Calculated properties

Ge4SeS3, two-dimensional (2D) nanosheet by DFT-PBE (remark: doubtful: it includes the strain energy of another functional's geometry) => mixing energy relative to isostructural GeSe and GeS sheets 3.528 meV per atom
Ge4Se3S, two-dimensional (2D) nanosheet by DFT-PBEsol => mixing energy relative to isostructural GeSe and GeS sheets 4.204 meV per atom